Calculations on reacted HCl (split into Cl (on Zn) and H (on O)) on clean wurtzite ZnO(101̄0) (coverage 0.75 per nm²) with r²SCAN on r²SCAN+rVV10 geometries (remark: other products may be lower) yield a shift of the vacuum level by the adsorbate (relative to the adsorbate-free surface) of 0.10 eV.
Calculations on intact adsorbed Sr(C5Me5)2 on α-cristobalite SiO2(101) with 4.9 single silanols per nm² (coverage 0.61 per nm²) with r²SCAN on r²SCAN+rVV10 geometries (remark: at best metastable, as a reacted form is lower) yield a shift of the vacuum level by the adsorbate (relative to the adsorbate-free surface) of 0.22 eV.
With r²SCAN on r²SCAN+rVV10 geometries, we obtain for intact adsorbed Ti(OiPr)4 on a-Al₂O₃ functionalized with OH at 7.2 groups/nm² (coverage 0.45 per nm²) (remark: one small patch, and a learned potential made the glass; the surface is metastable, as it has a lower form; a bond of the surface opens) a shift of the vacuum level by the adsorbate (relative to the adsorbate-free surface) of -0.65 eV.
Calculations on reacted H2O2 (split into HO2 (on Hf) and H (on O)) on clean (001) face of HfO₂ in the monoclinic phase (coverage 0.95 per nm²) with r²SCAN on r²SCAN+rVV10 geometries (remark: the surface is metastable, as it has a lower form; other products may be lower) yield a shift of the vacuum level by the adsorbate (relative to the adsorbate-free surface) of 0.09 eV.
Calculations on intact adsorbed TaCl5 on β-Si₃N₄(0001) slab terminated by 6.0 OH and 6.0 NH per square nanometer of surface (coverage 0.67 per nm²) with r²SCAN on r²SCAN+rVV10 geometries (remark: the surface is metastable, as it has a lower form; a bond of the surface opens) yield a shift of the vacuum level by the adsorbate (relative to the adsorbate-free surface) of 0.64 eV.